Calculations on Mn(N2H4)(SO4) (Pccn) with r2SCAN meta-GGA yield a per-axis rms displacement of Mn atoms from equilibrium at 298 K of 0.106 Å, a per-axis rms displacement of N atoms from equilibrium at 298 K of 0.123 Å, a per-axis rms displacement of H atoms from equilibrium at 298 K of 0.212 Å, a per-axis rms displacement of S atoms from equilibrium at 298 K of 0.092 Å and a per-axis rms displacement of O atoms from equilibrium at 298 K of 0.126 Å.
Calculations on Y2Te4O11 (C2/c) with r2SCAN meta-GGA yield a per-axis rms displacement of Y atoms from equilibrium at 298 K of 0.079 Å, a per-axis rms displacement of Te atoms from equilibrium at 298 K of 0.081 Å and a per-axis rms displacement of O atoms from equilibrium at 298 K of 0.101 Å.